Simulation summary

[HSE] (11-1)-oriented monoclinic C₄H₄N₄O₂Zn surface (P2₁/c, no. 14), half a plane of O₂H₂ termination above N, from the bulk band edges: ionisation energy = 8.47 eV